DFT results

When Zr2VAl3 [R-3m] (+1.2% uniaxial strain along [0001]) is calculated with hybrid DFT (HSE06), the theoretical bandgap energy is 0.00 eV.